{"compound": "NbS2Cl2", "space_group": "C2/m", "method": "r2SCAN+D4", "m_e* [m₀]": 2.04}
{"compound": "Hg2WO4", "space_group": "C2/c", "method": "r2SCAN+rVV10", "m_e* [m₀]": 0.60}
{"compound": "WMo3Se2S6", "space_group": "P-6m2, No. 187", "method": "r2SCAN+D4", "m_e* [m₀]": 0.67}
{"compound": "Ba2TeO4", "space_group": "Fmm2, No. 42", "method": "r²SCAN", "m_e* [m₀]": 0.53}
{"compound": "NaBiO2", "space_group": "C2/c, No. 15", "method": "r²SCAN", "m_e* [m₀]": 0.42}
{"compound": "thallium tellurite", "space_group": "P63, No. 173", "method": "r²SCAN", "m_e* [m₀]": 0.88}
{"compound": "Ac2BeSnO6", "space_group": "R-3, No. 148", "method": "r²SCAN", "m_e* [m₀]": 0.45}
{"compound": "NbTe4I", "space_group": "P-1, No. 2", "method": "r2SCAN+D4", "m_e* [m₀]": 0.80}
{"compound": "AuCrS4", "space_group": "P2/m", "method": "r²SCAN", "m_e* [m₀]": 0.45}
{"compound": "GST-225", "space_group": "P3m1, No. 156", "method": "r2SCAN+D4", "m_e* [m₀]": 0.29}
{"compound": "LiHfON", "space_group": "P4/mmm", "method": "r²SCAN", "m_e* [m₀]": 0.10}
{"compound": "sodium antimony disulfide", "space_group": "Pc, No. 7", "method": "r²SCAN", "m_e* [m₀]": 0.43}
{"compound": "Sr3Sc2O5Cl2", "space_group": "I4/mmm, No. 139", "method": "r2SCAN+rVV10", "m_e* [m₀]": 0.84}
{"compound": "LiMgGaTeO6", "space_group": "R3, No. 146", "method": "r²SCAN", "m_e* [m₀]": 0.45}
{"compound": "NaLi4ReO6", "space_group": "C2, No. 5", "method": "r²SCAN", "m_e* [m₀]": 2.41}
{"compound": "W2KrS4", "space_group": "P-6m2", "method": "r2SCAN+rVV10", "m_e* [m₀]": 0.47}